First-principles data

| compound | space group | system | measured | functional | remark | work function [eV] |
|---|---|---|---|---|---|---|
| Ga2S2Te | #166 | 2D form, 2-layer | - | r2SCAN-L | - | 5.33 |
| HfZr2 (10-10) | #191 | film thickness 4.3 Å | - | r2SCAN+D3(BJ)-ATM | - | 3.40 |
| V5W4Cr (110) | #123 | film thickness 8.5 Å | - | r2SCAN | - | 4.86 |
| BaPd2Ga (010) | #59 | film thickness 13.9 Å | - | optPBE-vdW | - | 3.71 |
| TaIr2 | Cmmm | (010) surface, 18.0 Å film | - | r2SCAN | - | 5.07 |
| Ta3Mo8 (001) | #12 | film thickness 11.9 Å | - | PBEsol | - | 3.94 |
| Sc4Pd2Al (0001) | #166 | film thickness 7.3 Å | - | MS-B86bl | - | 2.56 |
| YMn2Si (11-20) | #160 | film thickness 5.8 Å | - | PBEsol | doubtful | 4.02 |
| AmOCl (100) | #129 | film thickness 9.9 Å | - | r2SCAN | doubtful | 4.07 |
| PtPd4Cu4 (001) | #139 | film thickness 3.7 Å | - | r2SCAN+rVV10 | - | 5.00 |
| Ba2GaSn6 (110) | #225 | film thickness 14.4 Å | - | PBEsol | - | 3.35 |
| IrRhCoAl3 (110) | #99 | film thickness 8.3 Å | - | r2SCAN+rVV10 | - | 4.99 |
| Hf6Si2P (10-10) | #189 | film thickness 6.2 Å | - | HSE06 | - | 3.97 |
| CaIn2Ge2 (11-20) | #164 | film thickness 8.9 Å | - | TM | doubtful | 3.84 |
| ScAl2Si2 | P-3m1 | (10-11) surface, 9.3 Å film | - | HSE06 | - | 3.60 |
| Ba7GaBi2O2 (100) | #139 | film thickness 7.9 Å | - | AM05 | - | 1.24 |
| ZrNb4Mn5 (101) | #123 | film thickness 9.0 Å | - | r2SCAN | - | 3.86 |
| Sc3RhCu2 | - | thin film exposing the (10-10) face, ~8 Å thick ({211} of the parent cubic lattice), outermost Cu replaced by Ni | - | PBEsol | - | 3.37 |
| PtNi2 | - | thin film exposing the (010) face, thickness: approx. 11 Å | - | HISS | doubtful: the cells may be in different spin or electronic states, so their differences needn't come from the stated change | 4.90 |
| MoPtNi2 | I4/mmm | (100) surface, 5.6 Å film | - | PBEsol | - | 4.88 |
| MgZrPdZn (110) | #216 | film thickness 13.7 Å | - | HSE06 | - | 3.89 |
| ordered Sr3In0.5Al0.5 (100) | #139 | film thickness 11.4 Å | - | PBEsol | - | 2.72 |
| MnFe3 | P63/mmc | (0001) surface, 9.7 Å film | - | TM | - | 4.61 |
| hexagonal close-packed Sn (11-20) | - | film thickness 10.1 Å | Sn (A5, I41/amd): work function = 4.31 eV (photoelectric) | HSE06 | - | 3.99 |